Compound	Space group	System	Functional	Remark	Result
B1 CdS	-	Ru atom occupying a Cd lattice site, substituted fraction x = 1/27	PBEsol+SOC	doubtful: the moment doesn't fit the electron count, so bands are partly filled on this k-mesh	net spin moment of the cell 0.680 μB; largest spin moment on one atom 0.422 μB; largest orbital moment on one atom, in size 0.247 μB
Hf4ZnGeC2	P-6m2	-	r²SCAN+D3(BJ)	-	density of states within about 0.4 eV of the Fermi level 0.375 states/eV per atom